According to PBEsol, monoclinic Pd3IrTe6 (Cm) has a mean bond length between the Ir site and its 6 nearest neighbours of 2.636 Å.
According to PBEsol, orthorhombic Ir2NbVO8 (Pmmm) (remark: doubtful) has a mean bond length between the Ir site and its 6 nearest neighbours of 1.984 Å.